Computed values

- zinc-blende AlAs (F-43m), C on As's site next to a vacancy of As, charge +2, Cs symmetry, local vibrational mode: the highest of 8, mainly a stretch of Al-C: RPBE at r2SCAN's lattice (remark: the structure may be metastable in r2SCAN) harmonic mode frequency ω (64-site supercell, Brillouin zone sampled at one point) 706 1/cm
- sapphire (aluminum(III) oxide), Zr_Al-Zn_Al, charge -1, spin 1/2, about C1 symmetry, nucleus: O with 2 Al at 1.78 to 1.88 Å, 1 Zn at 1.95 Å and 1 Zr at 2.14 Å, 2.14 Å from the atom with the most spin: r2SCAN on HSE06 geometries (remark: in a test radical the isotropic part was over 25% off the all-electron value) isotropic part of the ¹⁷O hyperfine tensor -13.0 MHz, anisotropic part b of the ¹⁷O hyperfine interaction (A∥ = a_iso + 2b) -3.61 MHz
- HfSiO₄ (hafnium(IV) silicate) (I4₁/amd, No. 141), Vac_O-La_Hf, charge 0, spin 1/2, about Cs symmetry, nucleus: Hf with 7 O at 2.04 to 2.25 Å, 3.16 Å from the atom with the most spin: PBEsol on HSE06 geometries (remark: this charge is never the stable one) ∫(ρ↑ − ρ↓) dV over the atom's Voronoi cell 0.048 electrons
- single Bi adatom at a close-packed step on vicinal Nb(110): transition-state theory on r2SCAN+rVV10 with PBEsol's prefactor (remark: this method missed its lab check on barriers; the program warned about an electronic state; the slab's magnetism may be an artefact) k_terrace per path for hopping (T = 25 °C) 5.9e+07 s⁻¹, k_terrace per path for hopping (T = 100 °C) 4.3e+08 s⁻¹, k_terrace per path for hopping (T = 250 °C) 4.1e+09 s⁻¹, k_terrace per path for hopping (T = 400 °C) 1.4e+10 s⁻¹
- gaseous GaMe3(PH3), name: trimethyl(phosphine)gallium: binary-encounter-Bethe (BEB) theory on G0W0 levels//ωB97X-D3(BJ) (remark: this method missed its lab check) maximum total electron-impact ionization cross section 18.6 Å²
- amorphous In-Ga-Zn-O (In:Ga:Zn = 1:2:1), O atom (bonded to 1 Ga and 2 Zn; 3.24 Å from the defect) at an O vacancy (charge 0; the missing O was bonded to 1 In and 2 Ga; nearest metals Ga at 1.6 Å, Ga at 1.6 Å, In at 2.9 Å, Ga at 3.1 Å and Zn at 3.1 Å): r²SCAN (remark: not checked against measurements; a learned potential made the glass; with the core hole its sign may differ) initial-state O 1s binding energy relative to the average for oxygen in the defect-free film -0.41 eV, O 1s binding energy shift in the initial-state approximation, relative to the same atom without the defect -0.17 eV
- SiO₂(101) (α-cristobalite, 4.9 single silanols/nm²), reaction O-Al(NMe2)2* + H2O → O-Al(NMe2)(OH)* + HNMe2 (co-reactant's ligand exchange; following O-H* + Al(NMe2)3 → O-Al(NMe2)2* + HNMe2; the grafted Al is bonded to one O and one OH of the surface), slab area 1.63 nm² per cell: RPBE//r2SCAN+rVV10 (remark: not checked against measurements; includes a rearrangement of the surface) ΔE_ads of the pre-reaction complex (negative when bound) -0.42 eV
- gaseous SbMe2(NEt2), name: (diethylamido)dimethylantimony: ωB97X-D3(BJ) zero point energy (ZPE) 5.783 eV
- In-Zn-O in the amorphous phase (In:Zn at. ratio 5:1), O atom (neighbours In at 2.11 Å (which has 5 O), In at 2.13 Å (6 O), In at 2.30 Å (5 O), In at 2.38 Å (6 O); 1.7 Å from the defect) at an O vacancy (charge +2; the missing O was bonded to 3 In; nearest metals In at 2.0 Å, In at 2.3 Å, In at 2.7 Å, In at 3.2 Å and In at 3.3 Å), broadening = 1 eV, energy calibrated to expt. ZnO peak: LAK with a full core hole on r2SCAN geometries (remark: not checked against measurements; a learned potential made the glass) O K-edge XAS peak cross-section (1st of 4 peaks) 1.14 Mb, X-ray absorption cross-section σ at the 2nd of 4 O K-edge peaks 0.68 Mb, O K-edge XANES peak cross-section (peak 3 of 4) 0.58 Mb, peak absorption cross section σ_peak at the oxygen K edge (4th peak out of 4) 0.33 Mb
- ordered Hf₀.₅Zr₀.₅O₂ (Pc, No. 7), Sr_Hf-Mg_Hf, polar orthorhombic phase, Hf and Zr in alternate (001) planes, charge -1, spin 1/2, about C1 symmetry, nucleus: Mg with 7 O at 1.92 to 2.31 Å, part of the defect, 2.13 Å from the atom with the most spin: r2SCAN on HSE06 geometries (remark: this charge is never the stable one) ²⁵Mg nuclear quadrupole coupling constant -9.84 MHz, ∫(ρ↑ − ρ↓) dV over the atom's Voronoi cell -0.004 electrons
- In-Zn-O in the amorphous phase (In:Zn at. ratio 1:1), In atom (bonded to 5 O and 1 H; to 6 O without the defect; 2.03 Å from the defect) at an O vacancy holding two H (charge +2; as one H on metal and a hydroxyl; the missing O was bonded to 3 In and 1 Zn; nearest metals Zn at 1.8 Å, In at 2.2 Å, In at 2.3 Å, In at 2.8 Å and In at 3.0 Å): r²SCAN (remark: such values missed their lab check, which had only other elements; a learned potential made the glass) C_Q(¹¹⁵In) 230 MHz, asymmetry parameter of the nuclear quadrupole interaction 0.38
- near-interface interstitial H atom in the pseudomorphic Al₀.₅Ga₀.₅N-on-GaN(0001) stack, 6.3 Å into the Al0.5Ga0.5N from interface 1, the Ga face, (0001), of GaN against Al0.5Ga0.5N, bonded to 1 Ga + 1 N at charge +1, bonded to 2 Al + 1 Ga at charge -1, Fermi level at the VBM of GaN, against H2 molecules: r²SCAN (remark: one site in one model; its depth differs with its charge; not checked against measurements) E^f (q = -1) 4.31 eV
- dissociation of adsorbed Ti(CH₃)Cl₃ into adsorbed TiCl₃ and CH₃ on the Si-terminated (111) surface of C54 TiSi₂ carrying 5.9 I atoms per nm², cell cross-section 1.36 nm^2: harmonic transition-state theory on optB88-vdW//rev-vdW-DF2 (remark: the same calculation in rev-vdW-DF2 missed its lab check on clean surfaces' barriers; an adsorbed state may be short-lived; the layer has a lower arrangement that the search missed; only an estimate, as no saddle converged; may be too fast, as any rise to the separated fragments isn't counted) log10 k_fwd (s⁻¹) at 200 °C 5.5, log10 k_fwd (s⁻¹) at 300 °C 6.5, log10 k_fwd (s⁻¹) at 400 °C 7.2
- Al-decorated O vacancy (2 adjacent Hf replaced with 2 Al) in the vicinity of the a-HfO₂-on-a-In₂O₃ interface, 1.0 Å from interface 1 on the amorphous HfO₂ side: r²SCAN (remark: one site in one model; a metastable level in HSE06; involves a charge at which the stack's own anions bond to each other; the same calculation in HSE06 missed its lab check) (+2/+1) charge transition level above the a-In₂O₃ VBM 0.43 eV
- Si(100)-(2×1) slab fully F-capped at the dimers, one F per dimer atom, etch step (*Si)2(*SiF)CF + F(g) → (*Si)2CF2 + *SiF• (F• breaking the C-Si dimer bond, from the C side; C in place of the reacting Si atom), 1.18 nm^2 surface supercell: r2SCAN+rVV10 (remark: other bonds change too) ΔZPE of reaction (separated reactants → product) 0.06 eV
- subsurface O interstitial in N-terminated ε-TaN(101̄1), oxygen overlayer of 9.5 atoms/nm² (8 per cell), most loosely bound atom at its most stable interstitial site 2.15–4.3 Å deep, others left adsorbed: BEEF-vdW on rescaled rev-vdW-DF2 geometries (remark: the same calculation in rev-vdW-DF2 missed its lab check on pure metals; the layer reconstructs the surface, and other reconstructions may be lower; a whole plane shifted sideways, so it may depend on the slab's size; metastable, as a structure with a displaced host atom lies lower; reference state: metastable, as a structure with a displaced host atom lies lower) energy relative to adsorbed O 1.78 eV
- MgCp2 adsorbed on GaN(0001), with NH2 on three in four of the top Ga atoms and NH3 on the rest, not dissociated, surface concentration 0.95E14 cm-2: rev-vdW-DF2//r2SCAN+rVV10 (remark: not checked against measurements; the slab has an unscreened polarization field) ΔE_ads (negative means binding) -0.42 eV
- an O vacancy holding one H in amorphous In-Ti oxide (In:Ti = 5:1), charge -1, with H bonded to Ti at 1.88 Å, In at 1.89 Å, and 2.35 Å from the nearest O: r²SCAN (remark: a learned potential made the glass; this method's wavenumbers just missed their lab check) frequency of the highest harmonic H mode 1424 1/cm, QTAIM charge of H -0.49 e
- the gas-phase ligand exchange Ta(N(CH3)2)5 + SiH2Cl2 → Ta(N(CH3)2)4Cl + SiH2ClN(CH3)2: transition-state theory with Eckart tunneling on PW6B95-D3(BJ)//ωB97X-D3(BJ) (remark: not checked against measurements; overstated, as the saddle lies below the reactants) common logarithm of the high-pressure limiting rate coefficient in cm³ molecule⁻¹ s⁻¹ at 100 °C -17.3, common logarithm of the high-pressure limiting rate coefficient in cm³ molecule⁻¹ s⁻¹ at 200 °C -17.2, common logarithm of the high-pressure limiting rate coefficient in cm³ molecule⁻¹ s⁻¹ at 300 °C -17.0, common logarithm of the high-pressure limiting rate coefficient in cm³ molecule⁻¹ s⁻¹ at 400 °C -16.9
- an In dangling bond (backed by two As and one O) near the interface of Al2O3 on In-terminated InAs(001), 0.7 Å into the InAs from interface 2, the lower cation-terminated (001) face of InAs against Al2O3, total charge 0, reaction: In• + NH3 → In-NH2 + H: r2SCAN+rVV10 + transition-state theory with a kT/h prefactor (remark: one path at one site in one model; the released atom ends up bonded, not free; more than one step, with one saddle converged; a carrier stays in the bands, so the reacting atoms have another charge; not checked against measurements) log10 of the zero-point-energy-corrected forward reaction frequency in Hz (s⁻¹) at 125 °C -12.6, log10 of the zero-point-energy-corrected forward reaction frequency in Hz (s⁻¹) at 400 °C -1.9, log10 kr (s⁻¹, ZPE-corrected, T = 125 °C) 0.1, log10 kr (s⁻¹, ZPE-corrected, T = 400 °C) 5.6
- amorphous-phase In₂O₃, In atom (bonded to 5 O; 3.98 Å from the defect) at an O vacancy with one H 2.8 Å away (charge -1; as H on metal; the missing O was bonded to 4 In; the metals nearest to the vacant site are In at 1.8 Å, In at 2.1 Å, In at 2.1 Å, In at 2.6 Å and In at 3.7 Å): r²SCAN (remark: not checked against measurements; a learned potential made the glass; it may ionize in a larger cell; metals trap two of the electrons, and in HSE06 such forms are almost never as stable as charge +1; without the cell's charged background, about 0.2 eV higher per unit of positive charge; with the core hole its sign may differ) initial-state In 1s binding energy relative to the average for indium in the defect-free film 0.00 eV, In 1s binding energy shift in the initial-state approximation, relative to the same atom without the defect 0.09 eV
- the reaction Pt(CH3)3(Cp)* → Pt(CH2)(CH3)2(Cp)* + H* on Si-terminated PtSi(011) (axes b < a < c) precovered with 5.7 Cl per nm², 1.58 nm² cell: r2SCAN+rVV10//rev-vdW-DF2 (remark: the same calculation in rev-vdW-DF2 missed its lab check on clean surfaces' barriers; the surface itself rearranges; the layer rearranges into a higher form than its reference, and a lower one may exist) activation energy from the adsorbed reactant 2.89 eV, transition-state energy relative to the gas-phase reactant 2.41 eV
- H/Si₀.₅Ge₀.₅(100)-(2×1) at a coverage of one H on each dimer atom, etch step (*Ge)2(*SiH)Ge• + XeF2(g) → (*Ge)2(*SiH)GeF + XeF(g) (the dangling bond taking F from XeF2), supercell cross-section 1.22 nm²: rev-vdW-DF2//r2SCAN+rVV10 (remark: not checked against measurements; one random arrangement of the alloy; other bonds change too) reaction energy before product desorption (relative to isolated reactants) -5.00 eV
- a 6-atom Mg cluster on β-Si3N4(10-10) with 4.5 NH2 and 4.5 NH per nm², lowest heaped or upright form: r2SCAN+rVV10 smallest Mg-Mg separation within the cluster 2.91 Å, shortest distance to a surface N atom 2.15 Å, total Bader charge of the cluster 0.51 e, cluster net spin magnetic moment from Hirshfeld analysis 0.1 μ_B, cluster adhesion energy referenced to the unrelaxed gas-phase cluster in its supported shape (positive means bound) 2.93 eV